Calculated properties

We ran r²SCAN on SrCa2Ga2Si2 (#71) and found that its average Bader volume of Sr is 19.7 Å³, its average Bader volume of Ca is 15.6 Å³, its average Bader volume of Ga is 24.5 Å³ and its average Bader volume of Si is 36.0 Å³. When KYP4O12 (#15) is calculated with r²SCAN, the conduction-band effective mass along b is 0.50 m_0, the electron m* at 16° relative to the a axis is 0.53 m_0 and the electron effective mass at 16° from c* is 0.57 m_0. We ran r²SCAN on SrAuGe (#187) and found that its mean atoms-in-molecules (AIM) charge on Sr is 1.45 e, its mean atoms-in-molecules (AIM) charge on Au is -1.04 e and its mean atoms-in-molecules (AIM) charge on Ge is -0.42 e. When PdPt3Sb8 (R-3) is calculated with r²SCAN, the Pd 4d partial density of states at the Fermi level per eV per Pd atom is 0.067, the Pt 5d partial density of states at the Fermi level per eV per Pt atom is 0.053, the Sb 5s partial density of states at the Fermi level per eV per Sb atom is 0.016 and the Sb 5p partial density of states at the Fermi level per eV per Sb atom is 0.14. When SrNi2Ga5 (#71) is calculated with r²SCAN, the electric field gradient (EFG) Vzz at strontium nuclei is 4.57 ×10²¹ V/m², the η of the EFG at Sr is 0.02, the magnitude of CQ(Sr) is 33.7 MHz, the highest zero-field quadrupole resonance frequency of the Sr nuclei is 5.62 MHz, the electric field gradient (EFG) Vzz at nickel nuclei is -0.53 ×10²¹ V/m² and the η of the EFG at Ni is 0.24. When LiBaYO3 (#63) is calculated with r²SCAN, the electron density-of-states effective mass is 0.67 m_0, the effective density of states in the conduction band at 300 K is 1.4e+19 cm⁻³, the energy offset of the second conduction band from the first is 0.70 eV, the mh* is 2.5 m_0, the valence-band density-of-states effective mass is 3.8 m_0 and the valence-band effective DOS at 300 K is 1.9e+20 cm⁻³. When LiAg3O2 (#72) is calculated with r²SCAN, the first-order pressure coefficient of the electronic gap is 13.4 meV/GPa, the calculated hydrostatic deformation potential of the gap (dE_g/dlnV) is -1.06 eV, the calculated rate of change of the minimum vertical gap with the natural logarithm of volume is -1.06 eV and the bulk modulus of elasticity is 79.0 GPa. When SrNi3In2 (#191) is calculated with r²SCAN, the bulk modulus K is 92 GPa. When La2Zr2O7 (Cmc21) is calculated with r²SCAN, the c-axis hole mass mh,c is 3.1 m_0, the b-axis hole mass mh,b is 12 m_0 and the hole effective mass along the a axis is 18 m_0. We ran r²SCAN on Nd2MgNi2 (#127) and found that its ΔHf is -0.25 eV/atom. When Ir4CuB3 (#47) is calculated with r²SCAN, the Re εr at 633 nm wavelength is 5.7 and the imaginary dielectric function ε2(633 nm) is 15. When Ru2InSi (#123) is calculated with r²SCAN, the shortest Ru–Si distance is 2.52 Å and the shortest Ru–In distance is 2.81 Å.